Formula & Symmetry & Method & Result \\
\hline
orthorhombic Fe1 Ge1 Li2 O4 & Pmn2$_{1}$ & r2SCAN+U & Fe 3d orbital occupancy per atom 6.2; Fe 3d-band center vs. VBM (occupied states) -3.29 eV; Ge 4s orbital occupancy per atom 0.5; Ge 4s-band center vs. VBM (occupied states) -8.28 eV; Ge 4p orbital occupancy per atom 1.0; Ge 4p-band center vs. VBM (occupied states) -5.52 eV \\
Zr4RhSi & P4/mcc & r2SCAN meta-GGA & Zr 4d orbital occupancy per atom 3.0; centroid of the occupied Zr 4d PDOS (E$_{F}$ = 0) -1.61 eV; Rh 4d orbital occupancy per atom 8.3; centroid of the occupied Rh 4d PDOS (E$_{F}$ = 0) -2.98 eV; Si 3p orbital occupancy per atom 3.0; centroid of the occupied Si 3p PDOS (E$_{F}$ = 0) -2.92 eV \\
orthorhombic cesium cadmium gold telluride CsCdAuTe$_{2}$ & Cmme & r2SCAN+rVV10 & Cs 5p orbital occupancy per atom 6.0; Cs 5p-band center vs. VBM (occupied states) -8.70 eV; Cd 4d orbital occupancy per atom 10; Cd 4d-band center vs. VBM (occupied states) -8.28 eV; Au 5d orbital occupancy per atom 9.8; Au 5d-band center vs. VBM (occupied states) -2.94 eV \\
hexagonal Ba-Pd-In compound BaPd$_{2}$In$_{9}$ & P6/mmm & r2SCAN meta-GGA & In 5p orbital occupancy per atom 2.0; centroid of the occupied In 5p PDOS (E$_{F}$ = 0) -3.48 eV \\
trigonal copper tin arsenide CuSnAs & P3m1 & r2SCAN meta-GGA & Cu 3d orbital occupancy per atom 9.7; centroid of the occupied Cu 3d PDOS (E$_{F}$ = 0) -3.55 eV; Sn 5s orbital occupancy per atom 1.8; centroid of the occupied Sn 5s PDOS (E$_{F}$ = 0) -6.38 eV; Sn 5p orbital occupancy per atom 2.1; centroid of the occupied Sn 5p PDOS (E$_{F}$ = 0) -3.45 eV \\
triclinic As2 Cu1 O8 Zn2 & P-1 & r2SCAN meta-GGA & Cu 3d orbital occupancy per atom 9.2; Cu 3d-band center vs. VBM (occupied states) -1.87 eV; Zn 3d orbital occupancy per atom 9.9; Zn 3d-band center vs. VBM (occupied states) -4.24 eV; As 4s orbital occupancy per atom 0.5; As 4s-band center vs. VBM (occupied states) -9.14 eV \\
orthorhombic P3 S1 Sc4 & Cmmm & r2SCAN meta-GGA & Sc 3d orbital occupancy per atom 1.8; centroid of the occupied Sc 3d PDOS (E$_{F}$ = 0) -3.38 eV; P 3p orbital occupancy per atom 4.1; centroid of the occupied P 3p PDOS (E$_{F}$ = 0) -3.25 eV; S 3p orbital occupancy per atom 4.8; centroid of the occupied S 3p PDOS (E$_{F}$ = 0) -5.01 eV \\
orthorhombic strontium magnesium phosphide Sr$_{2}$MgP$_{2}$ & Ibam & r2SCAN+rVV10 & P 3p orbital occupancy per atom 5.0; P 3p-band center vs. VBM (occupied states) -1.42 eV \\
hexagonal hafnium gallium tin carbide Hf$_{4}$GaSnC$_{2}$ & P-6m2 & r2SCAN meta-GGA & Hf 5d orbital occupancy per atom 2.9; centroid of the occupied Hf 5d PDOS (E$_{F}$ = 0) -3.08 eV; Ga 4s orbital occupancy per atom 1.2; centroid of the occupied Ga 4s PDOS (E$_{F}$ = 0) -6.04 eV; Ga 4p orbital occupancy per atom 2.2; centroid of the occupied Ga 4p PDOS (E$_{F}$ = 0) -2.29 eV \\
hexagonal La-Ru-Pt-Sn compound La$_{3}$RuPt$_{2}$Sn$_{3}$ & P-62m & r2SCAN meta-GGA & La 5d orbital occupancy per atom 2.2; centroid of the occupied La 5d PDOS (E$_{F}$ = 0) -2.54 eV; La 4f orbital occupancy per atom 0.2; centroid of the occupied La 4f PDOS (E$_{F}$ = 0) -1.82 eV; Ru 4d orbital occupancy per atom 7.5; centroid of the occupied Ru 4d PDOS (E$_{F}$ = 0) -1.65 eV \\
triclinic C$_{24}$H$_{24}$CuN$_{6}$O$_{14}$S$_{2}$ & P-1 & r2SCAN+rVV10 & N 2p orbital occupancy per atom 3.6; N 2p-band center vs. VBM (occupied states) -5.20 eV; H 1s orbital occupancy per atom 0.5; H 1s-band center vs. VBM (occupied states) -6.57 eV; Cu 3d orbital occupancy per atom 9.3; Cu 3d-band center vs. VBM (occupied states) -2.24 eV \\
triclinic C$_{6}$H$_{13}$Cl$_{2}$NO$_{2}$PtS & P-1 & r2SCAN+rVV10 & C 2p orbital occupancy per atom 3.1; C 2p-band center vs. VBM (occupied states) -4.84 eV; O 2p orbital occupancy per atom 4.6; O 2p-band center vs. VBM (occupied states) -3.49 eV; S 3p orbital occupancy per atom 2.4; S 3p-band center vs. VBM (occupied states) -6.23 eV \\
orthorhombic B3 Ge2 Mn8 & Pmmn & r2SCAN meta-GGA & B 2p orbital occupancy per atom 2.8; centroid of the occupied B 2p PDOS (E$_{F}$ = 0) -4.46 eV \\
MnPuO4(OH)2 & Cm & r2SCAN+U & Mn 3d orbital occupancy per atom 4.8; Mn 3d-band center vs. VBM (occupied states) -3.32 eV; Pu 6d orbital occupancy per atom 1.6; Pu 6d-band center vs. VBM (occupied states) -3.80 eV; Pu 5f orbital occupancy per atom 4.7; Pu 5f-band center vs. VBM (occupied states) -2.41 eV \\
tetragonal ordered IrGa$_{0.25}$Al$_{0.75}$ & P4/mmm & r2SCAN meta-GGA & Ir 5d orbital occupancy per atom 8.2; centroid of the occupied Ir 5d PDOS (E$_{F}$ = 0) -4.19 eV; Ga 4s orbital occupancy per atom 1.0; centroid of the occupied Ga 4s PDOS (E$_{F}$ = 0) -9.28 eV; Ga 4p orbital occupancy per atom 2.2; centroid of the occupied Ga 4p PDOS (E$_{F}$ = 0) -5.95 eV \\
monoclinic nickel titanium tin sulfide NiTiSnS$_{3}$ & P2$_{1}$/m & r2SCAN meta-GGA & Ni 3d orbital occupancy per atom 8.9; Ni 3d-band center vs. VBM (occupied states) -1.99 eV; Ti 3d orbital occupancy per atom 2.7; Ti 3d-band center vs. VBM (occupied states) -3.39 eV; Sn 5s orbital occupancy per atom 1.9; Sn 5s-band center vs. VBM (occupied states) -6.38 eV \\
orthorhombic Ba-Mg-Ag compound Ba$_{3}$Mg$_{3}$Ag$_{2}$ & Pnma & r2SCAN meta-GGA & Ba 5p orbital occupancy per atom 6.0; centroid of the occupied Ba 5p PDOS (E$_{F}$ = 0) -14.35 eV; Ag 4d orbital occupancy per atom 9.9; centroid of the occupied Ag 4d PDOS (E$_{F}$ = 0) -4.97 eV \\
monoclinic As1 In1 Se3 & C2/m & r2SCAN+rVV10 & In 5s orbital occupancy per atom 1.0; In 5s-band center vs. VBM (occupied states) -6.01 eV; In 5p orbital occupancy per atom 1.6; As 4s orbital occupancy per atom 1.8; As 4s-band center vs. VBM (occupied states) -10.83 eV; As 4p orbital occupancy per atom 2.8 \\
cubic thallium cobalt fluoride TlCoF$_{3}$ & Pm-3m & r2SCAN+U & Tl 6s orbital occupancy per atom 1.9; Tl 6s-band center vs. VBM (occupied states) -2.17 eV; Tl 6p orbital occupancy per atom 0.5; Tl 6p-band center vs. VBM (occupied states) -3.83 eV; Co 3d orbital occupancy per atom 7.1; Co 3d-band center vs. VBM (occupied states) -2.21 eV \\
monoclinic Ti-Rh-In compound Ti$_{5}$Rh$_{6}$In & P2/m & r2SCAN meta-GGA & Ti 3d orbital occupancy per atom 2.7; centroid of the occupied Ti 3d PDOS (E$_{F}$ = 0) -2.66 eV; Rh 4d orbital occupancy per atom 8.3; centroid of the occupied Rh 4d PDOS (E$_{F}$ = 0) -3.32 eV; In 5s orbital occupancy per atom 1.1; centroid of the occupied In 5s PDOS (E$_{F}$ = 0) -6.99 eV \\
Ca2PtZn2 & C2/c & r2SCAN meta-GGA & Pt 5d orbital occupancy per atom 9.4; centroid of the occupied Pt 5d PDOS (E$_{F}$ = 0) -3.15 eV; Zn 3d orbital occupancy per atom 10; centroid of the occupied Zn 3d PDOS (E$_{F}$ = 0) -7.45 eV \\
rhombohedral Se2 Te3 Y6 & R-3m & r2SCAN+rVV10 & Se 4p orbital occupancy per atom 4.5; centroid of the occupied Se 4p PDOS (E$_{F}$ = 0) -5.12 eV \\
hexagonal manganese cobalt zinc nitride Mn$_{4}$CoZnN$_{2}$ & P-6m2 & r2SCAN meta-GGA & Mn 3d orbital occupancy per atom 5.5; centroid of the occupied Mn 3d PDOS (E$_{F}$ = 0) -3.12 eV; Co 3d orbital occupancy per atom 7.8; centroid of the occupied Co 3d PDOS (E$_{F}$ = 0) -2.09 eV; Zn 3d orbital occupancy per atom 10; centroid of the occupied Zn 3d PDOS (E$_{F}$ = 0) -7.55 eV \\
monoclinic V-Cr-Ga compound V$_{2}$CrGa$_{2}$ & C2/m & r2SCAN meta-GGA & Ga 4p orbital occupancy per atom 2.5; centroid of the occupied Ga 4p PDOS (E$_{F}$ = 0) -3.41 eV \\
tetragonal Ba-Au-Zn-Ga compound BaAu$_{2}$ZnGa & I-4m2 & r2SCAN meta-GGA & Ga 4s orbital occupancy per atom 1.6; centroid of the occupied Ga 4s PDOS (E$_{F}$ = 0) -6.11 eV; Ga 4p orbital occupancy per atom 2.7; centroid of the occupied Ga 4p PDOS (E$_{F}$ = 0) -2.94 eV \\
cubic ordered Sr$_{0.5}$Ca$_{0.5}$Sn$_{2}$ & F-43m & r2SCAN meta-GGA & Sn 5s orbital occupancy per atom 1.6; centroid of the occupied Sn 5s PDOS (E$_{F}$ = 0) -6.93 eV; Sn 5p orbital occupancy per atom 2.9; centroid of the occupied Sn 5p PDOS (E$_{F}$ = 0) -3.02 eV \\
orthorhombic barium gold germanide Ba$_{2}$AuGe$_{3}$ & Fmmm & r2SCAN meta-GGA & Ge 4p orbital occupancy per atom 3.4; centroid of the occupied Ge 4p PDOS (E$_{F}$ = 0) -2.73 eV \\
tetragonal Cu2 Ge1 Se4 & I-42m & r2SCAN meta-GGA & Cu 3d orbital occupancy per atom 9.6; centroid of the occupied Cu 3d PDOS (E$_{F}$ = 0) -2.52 eV; Ge 4s orbital occupancy per atom 1.3; centroid of the occupied Ge 4s PDOS (E$_{F}$ = 0) -9.59 eV; Ge 4p orbital occupancy per atom 2.3; Se 4p orbital occupancy per atom 4.5 \\
tetragonal Ba-Mg-Ga compound Ba$_{2}$MgGa$_{7}$ & P-4m2 & r2SCAN meta-GGA & Ba 5p orbital occupancy per atom 5.9; centroid of the occupied Ba 5p PDOS (E$_{F}$ = 0) -13.61 eV; Ga 4s orbital occupancy per atom 1.2; centroid of the occupied Ga 4s PDOS (E$_{F}$ = 0) -6.32 eV; Ga 4p orbital occupancy per atom 2.4; centroid of the occupied Ga 4p PDOS (E$_{F}$ = 0) -2.88 eV \\
monoclinic potassium magnesium beryllium selenide K$_{2}$MgBe$_{2}$Se$_{4}$ & C2/m & r2SCAN meta-GGA & K 3p orbital occupancy per atom 6.0; K 3p-band center vs. VBM (occupied states) -13.83 eV; Se 4p orbital occupancy per atom 4.9; Se 4p-band center vs. VBM (occupied states) -2.13 eV \\
tetragonal Fe-Ag-Zn compound FeAgZn$_{2}$ & P4/mmm & r2SCAN meta-GGA & Fe 3d orbital occupancy per atom 6.9; centroid of the occupied Fe 3d PDOS (E$_{F}$ = 0) -2.75 eV; Ag 4d orbital occupancy per atom 9.9; centroid of the occupied Ag 4d PDOS (E$_{F}$ = 0) -5.39 eV; Zn 3d orbital occupancy per atom 10; centroid of the occupied Zn 3d PDOS (E$_{F}$ = 0) -7.68 eV \\
YAgAu3 & P21/m & r2SCAN meta-GGA & Y 4d orbital occupancy per atom 2.3; centroid of the occupied Y 4d PDOS (E$_{F}$ = 0) -3.05 eV; Ag 4d orbital occupancy per atom 9.8; centroid of the occupied Ag 4d PDOS (E$_{F}$ = 0) -4.81 eV; Au 5d orbital occupancy per atom 9.7; centroid of the occupied Au 5d PDOS (E$_{F}$ = 0) -4.61 eV \\